amorphous InGaZnO4 with 6.9 OH per nm², N atom (in C2H7InNO; bonded to 2 C and In, and to Ga of the surface) of the adsorbed product of the step O-In(NMe2)2* + H2O → O-In(NMe2)(OH)* + HNMe2 (earlier: In(NMe2)3 monomer binds at O-H and loses NMe2 as HNMe2), coverage 0.86 per nm² / r²SCAN on r²SCAN+rVV10 geometries (remark: one small patch, and a learned potential made the glass; the surface is metastable, as it has a lower form; the product may have lower forms) / net Bader charge of the nitrogen atom in the ground state: -1.26 e / final-state Bader charge of N, including the core-hole charge: -1.20 e / number of electrons gained by the adsorbate on core-hole formation from Bader analysis, which overestimates the charge transfer: 0.31
Ru(0001), with a quarter layer of O in hcp hollows (2×2), N atom (bonded to 2 C and Zr; one of 2 alike) of intact adsorbed ZrCp(NMe2)3, coverage 0.99 per nm² / r²SCAN on r²SCAN+rVV10 geometries (remark: the hole is probably overscreened in this small cell) / final-state Bader charge of N, including the core-hole charge: -1.19 e / number of electrons gained by the adsorbate on core-hole formation from Bader analysis, which overestimates the charge transfer: 0.60
amorphous Si3N4 with 4.3 NH2 and 4.3 NH per nm², N atom (bonded to 2 C and Zr; one of 2 alike) of intact adsorbed ZrCp(NMe2)3, coverage 0.86 per nm² / r²SCAN on r²SCAN+rVV10 geometries (remark: one small patch, and a learned potential made the glass; the surface is metastable, as it has a lower form; partly dissociated, with a bond stretched by over 18%; a bond of the surface opens) / net Bader charge of the nitrogen atom in the ground state: -1.26 e / final-state Bader charge of N, including the core-hole charge: -1.21 e / number of electrons gained by the adsorbate on core-hole formation from Bader analysis, which overestimates the charge transfer: 0.12 / initial-state N 1s CLS range over like atoms (max − min): 0.15 eV
metal-insulator-metal stack (amorphous Al₂O₃, TaN(001) electrodes), N atom (bonded to 1 Al at 2.06 Å and 5 Ta at 2.21 to 2.35 Å; in the electrode's outer plane) in a stack / r2SCAN (remark: one small model of the interface; the stack has a lower, rebuilt form) / ground-state net Bader charge on the nitrogen atom: -1.92 e
trimethylsilylated α-cristobalite SiO₂(101) (2.4 OSiMe3/nm², 2.4 OH/nm²), N atom (in C2H6N; bonded to 2 C, and to Si of the surface) of reacted Sn(NMe2)4 (split into C4H12N2Sn (with no bond to the surface), C2H6N (on Si) and C3H9N (with CH3 from the slab, with no bond to the surface)), at a coverage of 0.61/nm² / r²SCAN on r²SCAN+rVV10 geometries (remark: one of several forms of this termination; other products may be lower) / net Bader charge of the nitrogen atom in the ground state: -1.52 e / final-state Bader charge of N, including the core-hole charge: -1.33 e / number of electrons gained by the adsorbate on core-hole formation from Bader analysis, which overestimates the charge transfer: 0.21
NH₂/NH₃-terminated AlN(0001) (3:1, one adsorbate on each top Al atom), surface N atom (bonded to H, N and Al; accepting 2 H bonds from N, donating an H bond to N; level with the adsorbate-free surface's top heavy atom) beside reacted XeF2 (split into Xe (with no bond to the surface), F (with no bond to the surface) and F (on Al)), at a coverage of 1.00/nm² / r²SCAN on r²SCAN+rVV10 geometries (remark: the slab has an unscreened polarization field; other products may be lower) / net Bader charge of the nitrogen atom in the ground state: -1.17 e / final-state Bader charge of N, including the core-hole charge: -1.05 e
wurtzite gallium nitride (space group P6₃mc, #186), Ca_{Ga}, defect charge of -1 / r2SCAN / ⟨q_Bader⟩ over 4 N atoms at 2.2 Å from the defect centre: -1.67 e / net Bader charge of one nitrogen atom located 3.1 Å from the centre of the defect: -1.62 e / ⟨q_Bader⟩ over 9 Ga atoms at 3.2 Å from the defect centre: 1.61 e / net Bader charge of one gallium atom located 3.3 Å from the centre of the defect: 1.61 e
clean TiN(100) surface, N atom (bonded to 2 C and Hf, and to Ti of the surface; N-C 1.46 to 1.47 Å, N-Hf 2.29 Å, N-surface Ti 2.28 Å; one of 2 alike) of intact adsorbed HfCp(NMe2)3, at a coverage of 0.86/nm² / r²SCAN on r²SCAN+rVV10 geometries / net Bader charge of the nitrogen atom in the ground state: -1.29 e
clean NiAl(110) surface, N atom (bonded to 2 C and Zr; one of 2 alike) of intact adsorbed Zr(NMe2)4, at a coverage of 1.08/nm² / r²SCAN on r²SCAN+rVV10 geometries (remark: the hole is probably overscreened in this small cell) / final-state Bader charge of N, including the core-hole charge: -1.19 e / number of electrons gained by the adsorbate on core-hole formation from Bader analysis, which overestimates the charge transfer: 0.62
hydroxylated hexagonal La2O3(0001), with 10.0 OH per nm², N atom (in C4H12HfN2; bonded to 2 C and Hf; one of 2 alike) of the adsorbed product of the step O-H* + O-Hf(NMe2)3* → (O)2Hf(NMe2)2* + HNMe2 (earlier: Hf(NMe2)4 binds at O-H and loses NMe2 as HNMe2), coverage 0.83 per nm² / r²SCAN on r²SCAN+rVV10 geometries (remark: one of several forms of this termination; the surface is metastable, as it has a lower form; the product may have lower forms) / net Bader charge of the nitrogen atom in the ground state: -1.33 e / initial-state N 1s CLS range over like atoms (max − min): 0.21 eV
Mo(110), with half a layer of O in threefold hollows (2×1), N atom (in C9H17HfN2; bonded to 2 C and Hf) of reacted HfCp(NMe2)3 (split into C9H17HfN2 (on Mo and O) and C2H6N (on Mo)), coverage 0.89 per nm² / r²SCAN on r²SCAN+rVV10 geometries (remark: other products may be lower) / net Bader charge of the nitrogen atom in the ground state: -1.26 e
clean Ir(111), N atom (bonded to N and O) of intact adsorbed N2O, at a coverage of 0.98/nm² / r²SCAN on r²SCAN+rVV10 geometries (remark: at best metastable, as a reacted form is lower) / net Bader charge of the nitrogen atom in the ground state: 0.21 e / final-state Bader charge of N, including the core-hole charge: -0.31 e / number of electrons gained by the adsorbate on core-hole formation from Bader analysis, which overestimates the charge transfer: 0.89
hydroxyl-covered MgO(111) bearing 13.1 bridge-bonded OH per nm², N atom (in C6H6N; bonded to H and C, and to 3 Mg of the surface; donating 2 H bonds to O) of the adsorbed product of the step OH* + aniline → NHPh* + H2O, at a coverage of 1.09/nm² / r²SCAN on r²SCAN+rVV10 geometries (remark: the product may have lower forms) / net Bader charge of the nitrogen atom in the ground state: -1.51 e / final-state Bader charge of N, including the core-hole charge: -1.35 e / number of electrons gained by the adsorbate on core-hole formation from Bader analysis, which overestimates the charge transfer: 0.15
Pd₂Si (palladium silicide) (space group P6̄2m, #189), nitrogen hopping between interstitial positions, at the highest saddle for diffusion along [001], N next to 1 Si and 2 Pd, host Si displaced off the lattice sites / r2SCAN / q_Bader(N): -1.48 e / N Bader volume: 10.4 Å³
hydroxylated alpha-phase Al₂O₃ (0001) with 15.3 × 10¹⁴ bridging OH groups per cm², N atom (bonded to 2 C and Zr) of intact adsorbed Zr(NMe2)4, at a coverage of 0.73/nm² / r²SCAN on r²SCAN+rVV10 geometries / net Bader charge of the nitrogen atom in the ground state: -1.29 e / final-state Bader charge of N, including the core-hole charge: -1.21 e / number of electrons gained by the adsorbate on core-hole formation from Bader analysis, which overestimates the charge transfer: 0.12
Al (aluminum) (space group Fm3̄m, #225), nitrogen hopping between interstitial positions, at the top of the highest barrier on the 3D diffusion pathway, 4 Al neighboring N / r2SCAN / q_Bader(N): -2.46 e / N Bader volume: 15.4 Å³